Computed values

PBEsol on HSE06 geometries gives the model's 23 Al atoms bonded to four O in the amorphous Al2O3 in a stack of Al2O3 on Ga-terminated GaAs(001) (remark: atoms' shifts narrowly missed their lab check; one small model of the interface; the frozen core made Al's shifts 12% off in test molecules) a mean initial-state Al 2p core-level shift (CLS), referenced to the average BE inside the a-Al2O3 of -0.17 eV, a lowest initial-state Al 2p BE shift with respect to the average line position inside the a-Al2O3 of -1.36 eV and a maximum initial-state Al 2p binding energy minus the corresponding average inside the amorphous Al2O3 of 0.47 eV.
PBEsol on r2SCAN geometries predicts that the model's 38 Al atoms bonded to four O in the amorphous Al2O3 in a stack of amorphous Al2O3 between TaN(001) electrodes with 4.8 more O per nm² (remark: atoms' shifts narrowly missed their lab check; one small model of the interface; the stack has a lower, rebuilt form; the shift's zero is unsure by a few tenths of an eV; the frozen core made Al's shifts 12% off in test molecules) has a mean Al 2p binding energy shift in the initial-state approximation, relative to the average binding energy in amorphous Al2O3 at 3–5.5 Å from the metal of -0.17 eV, a lowest initial-state Al 2p chemical shift referenced to the mean peak position in amorphous Al2O3 between 3 and 5.5 Å from the metal of -0.89 eV and a highest Al 2p binding energy shift without final-state screening, with zero at the mean line in amorphous Al2O3 at a distance of 3 to 5.5 Å from the metal of 0.52 eV.
PBEsol on HSE06 geometries gives the model's 27 Al atoms bonded to four O in the amorphous Al2O3 in a stack of Al2O3 layer on the (001) surface of silicon (remark: atoms' shifts narrowly missed their lab check; one small model of the interface; the frozen core made Al's shifts 12% off in test molecules) a mean initial-state Al 2p core-level shift (CLS), referenced to the average BE inside the a-Al2O3 of -0.12 eV, a lowest initial-state Al 2p BE shift with respect to the average line position inside the a-Al2O3 of -0.88 eV and a maximum initial-state Al 2p binding energy minus the corresponding average inside the amorphous Al2O3 of 0.83 eV.
PBEsol on HSE06+D3(BJ) geometries gives the model's 24 Al atoms bonded to four O in the amorphous Al2O3 in a stack of amorphous Al2O3 on SnO(001) (remark: atoms' shifts narrowly missed their lab check; one small model of the interface; the frozen core made Al's shifts 12% off in test molecules) a mean initial-state Al 2p core-level shift (CLS), referenced to the average BE inside the a-Al2O3 of -0.24 eV, a lowest initial-state Al 2p BE shift with respect to the average line position inside the a-Al2O3 of -1.02 eV and a maximum initial-state Al 2p binding energy minus the corresponding average inside the amorphous Al2O3 of 0.27 eV.
PBEsol on HSE06 geometries predicts that the model's 12 Al atoms bonded to four O in the amorphous Al2SiO5 in a stack of Al2SiO5 on GaN(0001) (remark: atoms' shifts narrowly missed their lab check; one small model of the interface; the frozen core made Al's shifts 12% off in test molecules) has a mean initial-state Al 2p core-level shift (CLS), referenced to the average BE inside the a-Al2SiO5 of -0.42 eV, a lowest initial-state Al 2p BE shift with respect to the average line position inside the a-Al2SiO5 of -1.13 eV and a maximum initial-state Al 2p binding energy minus the corresponding average inside the amorphous Al2SiO5 of 0.59 eV.
PBEsol on r2SCAN geometries predicts that the model's 6 Al atoms bonded to eight Ti and one Hf in the electrode in a stack of monoclinic HfO2(001) sandwiched between Ti3AlC(001) electrodes (remark: atoms' shifts narrowly missed their lab check; one small model of the interface; the stack's own moments are left out; the frozen core made Al's shifts 12% off in test molecules) has a mean ΔE_B(Al 2p) (initial state, relative to the electrode-interior mean) of -0.23 eV, a lowest aluminum 2p core-level binding-energy shift (initial state) from the average over the interior of the electrode of -0.38 eV and an upper end of the range of initial-state Al 2p XPS shifts relative to the mean line within the electrode of 0.11 eV.
PBEsol on HSE06 geometries predicts that the model's 22 Al atoms bonded to five O in the amorphous Al2O3 in a stack of Al2O3/Al0.25Ga0.75N(0001) interface (remark: atoms' shifts narrowly missed their lab check; one small model of the interface; the glass has partly ordered; the frozen core made Al's shifts 12% off in test molecules; includes this model's interface dipole) has an average initial-state aluminum 2p core-level binding energy shift with respect to the mean line position within the Al0.25Ga0.75N of 0.52 eV, a lowest value of the initial-state Al 2p core-level shift (CLS) with the mean line inside the Al0.25Ga0.75N set to zero of -0.19 eV and a max. initial-state Al 2p CLS (vs. Al0.25Ga0.75N-interior average) of 1.24 eV.
PBEsol on HSE06 geometries gives the model's 27 Al atoms bonded to four O in the amorphous Al2O3 in a stack of Al2O3-covered, arsenic-terminated In0.5Ga0.5As(001) (remark: atoms' shifts narrowly missed their lab check; one small model of the interface; the alloy is an ordered stand-in; the frozen core made Al's shifts 12% off in test molecules) a mean initial-state Al 2p core-level shift (CLS), referenced to the average BE inside the a-Al2O3 of -0.04 eV, a lowest initial-state Al 2p BE shift with respect to the average line position inside the a-Al2O3 of -0.68 eV and a maximum initial-state Al 2p binding energy minus the corresponding average inside the amorphous Al2O3 of 0.74 eV.
PBEsol on HSE06 geometries gives the model's 20 Al atoms bonded to five O in the amorphous Al2O3 in a stack of Al2O3-on-SiO2 dielectric stack on the (001) surface of silicon (remark: atoms' shifts narrowly missed their lab check; one small model of the interface; the frozen core made Al's shifts 12% off in test molecules) a mean initial-state Al 2p core-level shift (CLS), referenced to the average BE inside the a-Al2O3 of 0.29 eV, a lowest initial-state Al 2p BE shift with respect to the average line position inside the a-Al2O3 of -0.40 eV and a maximum initial-state Al 2p binding energy minus the corresponding average inside the amorphous Al2O3 of 1.00 eV.
PBEsol on r2SCAN geometries predicts that the model's 9 Al atoms bonded to six O in the amorphous Al2O3 in a stack of amorphous Al2O3 MIM capacitor with W(110) electrodes (remark: atoms' shifts narrowly missed their lab check; one small model of the interface; the stack has a lower, rebuilt form; the shift's zero is unsure by a few tenths of an eV; the frozen core made Al's shifts 12% off in test molecules) has a mean Al 2p binding energy shift in the initial-state approximation, relative to the average binding energy in amorphous Al2O3 at 3–5.5 Å from the metal of 0.00 eV, a lowest initial-state Al 2p chemical shift referenced to the mean peak position in amorphous Al2O3 between 3 and 5.5 Å from the metal of -0.58 eV and a highest Al 2p binding energy shift without final-state screening, with zero at the mean line in amorphous Al2O3 at a distance of 3 to 5.5 Å from the metal of 0.66 eV.
PBEsol on HSE06 geometries predicts that the model's 2 Al atoms bonded to six O in the amorphous Al2O3 in a stack of Al2O3 on In-terminated InP(001) (remark: atoms' shifts narrowly missed their lab check; one small model of the interface; the frozen core made Al's shifts 12% off in test molecules) has a mean initial-state Al 2p core-level shift (CLS), referenced to the average BE inside the a-Al2O3 of 0.18 eV, a lowest initial-state Al 2p BE shift with respect to the average line position inside the a-Al2O3 of 0.14 eV and a maximum initial-state Al 2p binding energy minus the corresponding average inside the amorphous Al2O3 of 0.21 eV.
PBEsol on HSE06 geometries predicts that the model's 48 Al atoms bonded to four As in the AlAs in a stack of pseudomorphic AlAs on GaAs(001) (remark: atoms' shifts narrowly missed their lab check; one small model of the interface; the frozen core made Al's shifts 12% off in test molecules) has an average initial-state aluminum 2p core-level binding energy shift with respect to the mean line position within the AlAs of -0.02 eV, a lowest value of the initial-state Al 2p core-level shift (CLS) with the mean line inside the AlAs set to zero of -0.06 eV and a max. initial-state Al 2p CLS (vs. AlAs-interior average) of 0.01 eV.
PBEsol on HSE06+D3(BJ) geometries predicts that the model's 27 Al atoms bonded to four O in the amorphous Al2O3 in a stack of amorphous Al2O3 on single-layer MoS2 (remark: atoms' shifts narrowly missed their lab check; one small model of the interface; the frozen core made Al's shifts 12% off in test molecules) has a mean initial-state Al 2p core-level shift (CLS), referenced to the average BE inside the a-Al2O3 of -0.08 eV, a lowest initial-state Al 2p BE shift with respect to the average line position inside the a-Al2O3 of -0.71 eV and a maximum initial-state Al 2p binding energy minus the corresponding average inside the amorphous Al2O3 of 0.83 eV.